Hf4ZrS6Se4 (space group P3m1, #156)
functional: DFT (LDA)
calculated maximum gap around the Fermi energy: 0.470 eV
calculated energy of the lowest unoccupied state relative to the highest occupied state: 0.470 eV

MgVGaO4 (magnesium vanadium gallium oxide) (space group Imma, #74), Ni at the vanadium position, 1 in 4
functional: DFT-r2SCAN
remark: doubtful: the cells may differ in a second way, such as a distortion that only some of them made, so their differences needn't come from the stated change
substitution energy E_sub: 2.75 eV

MgAgF4 (magnesium silver fluoride) (space group P21/c, #14), (001) surface plane, 10.8 Å film
functional: DFT-r2SCAN
work function Φ: 7.15 eV

Mg5La2Sc intermetallic (space group I4/mmm, #139)
functional: DFT-PBEsol
average volume per atom: 25.9 Å^3/atom

Li3TaSSe3 (space group R3m, #160), As at the Se position, 1 in 12
functional: DFT (LDA)
remark: doubtful: it includes the strain energy of another functional's geometry
substitution energy E_sub: 2.81 eV

Zn2GePbAs4 (space group Fmm2, #42)
functional: AM05
mean density of states in a window of roughly ±0.4 eV centred on EF: 0.129 states/eV per atom

Cr23C6 (chromium carbide) (space group Fm-3m, #225), B at the C position, 1 in 6
functional: HSE03
mean density of states in a window of roughly ±0.4 eV centred on EF: 0.573 states/eV per atom

SbBO3, Ti at the Sb position in a sheet, 1 in 6
functional: DFT-HSE06
remark: doubtful
EA: 1.85 eV

MgRh3In2 intermetallic (space group P-3m1, #164), Zn at the In position, 1 in 12
functional: DFT-r2SCAN
substitution energy E_sub: 0.49 eV

HfGaS (space group P4/nmm)
functional: LDA+SOC
mean density of states in a window of roughly ±0.4 eV centred on EF: 0.386 states/eV per atom

CuPN2 (space group I-42d, #122), W at the Cu position, 1 in 8
functional: DFT-HSE06
remark: doubtful
calculated maximum gap around the Fermi energy: 0.859 eV
net μ_spin per cell: 1 μ_B
largest on-site spin moment: 0.751 μ_B

YbPt3 intermetallic (space group Pm-3m, #221), (111) surface plane, 7.0 Å film
functional: DFT-HSE06
calculated band-gap energy: 0.00 eV

BaAl2S4 (barium aluminum sulfide) (space group P4/nbm, #125)
functional: AM05
average volume per atom: 25.3 Å^3/atom

La2InGaO6 (lanthanum indium gallium oxide) (space group C2/m, #12)
functional: DFT-PBEsol
average volume per atom: 12.8 Å^3/atom

TiNiGe (titanium nickel germanide) (space group P4/nmm, #129), Nb at the Ti position, 1 in 8
functional: DFT-r2SCAN
mean density of states in a window of roughly ±0.4 eV centred on EF: 0.558 states/eV per atom

Ag2HgGeSSe3 (space group Cm)
functional: DFT-PBEsol
min. optical phonon freq. at Γ (imag. as negative): 20.21 cm^-1